Computed values

With HSE06+D3(BJ)//r²SCAN+rVV10, we obtain for Ni_2 on β-Si3N4(10-10) (4.5 NH2 nm⁻² and 4.5 NH nm⁻²) (unreacted with the surface) (remark: the same calculation in r2SCAN+rVV10 missed its lab check; may include a change of the surface itself; an atom lies within the surface; a lower flat form between the capping groups may have been missed; rests on an intact structure that is metastable against reacting with the surface) an energy of the heaped or upright form less the flat-lying form of 0.09 eV.

Calculations on cluster of 4 Mn atoms on Pt(111) (unreacted with the surface) with RPBE (remark: the same calculation in r2SCAN+rVV10 missed its lab check) yield an energy of the heaped or upright form less the flat-lying form of 1.75 eV.